r2SCAN+rVV10 gives the etch step (*O)3Si(CH3) + H2O(g) → (*O)3Si(OH) + CH4(g) (H2O replacing CH3) on a-SiO2 (4.1 Si-CH3/nm²) (initial d(Si-O) = 1.61, 1.64, 1.66 Å and d(Si-C) = 1.84 Å at the reacting Si, 1.84 Å bond broken, cell area 1.45 nm²) (remark: one patch of a glass that a learned potential made; one site of one small amorphous model; charges from the smooth valence density) a Bader effective charge of the reacting Si atom at the reaction's saddle point of 3.17 e, a Bader effective charge of the reacting C atom at the reaction's saddle point of -0.58 e, a Bader effective charge of the reacting O atom at the reaction's saddle point of -1.37 e and a Bader effective charge of the reacting H atom at the reaction's saddle point of 0.53 e.